Computed values

We ran B2GP-PLYP-D3(BJ)//ωB97X-D3(BJ) on the gas-phase dissociation RuOF → RuO + F (remark: not checked against measurements; a ground state's spin is unsure; spin-contaminated) and found that its ΔE_diss(0 K) is 4.66 eV.
We ran r²SCAN on wurtzite GaN alloyed with In at 33.3% of the cation sites ((0001) film, +1% biaxial strain, one Ga32In16N48 SQS) (remark: the same calculation in r2SCAN+rVV10 missed its lab check) and found that its high-frequency dielectric constant perpendicular to the c axis is 6.25 and its extraordinary component of the high-frequency dielectric tensor, E ∥ c is 6.37.
We ran HSE06 on a single W atom adsorbed on the S side of free-standing 2H Janus WSSe monolayer (remark: the same atoms are lower as another defect; such sites, shapes and spins missed their lab check) and found that its μ_spin, net, at charge +2 is 0.0 μB, its μ_spin, net, at charge +1 is 1 μB, its μ_spin, net, at charge 0 is 0.0 μB, its μ_spin, net, at charge -1 is 1 μB and its μ_spin, net, at charge -2 is 0.0 μB.
When the band of the Ge-H stretch of GeH bonded to three Ge (one mode per cell) at the reacting site after the step Ge-H* + HfCl4 → Ge-HfCl3* + HCl on H-terminated Ge(100)-(2×1) (one H per dimer atom) (in-plane cell area of 1.3 nm²) is calculated with PBEsol (remark: the product may have lower forms), the harmonic normal-mode frequency is 1976 cm⁻¹.